{"formula": "orthorhombic Bi2CuInSe5", "sg": "#36", "xc": "HSE06 hybrid DFT", "computed Eg [eV]": 0.9}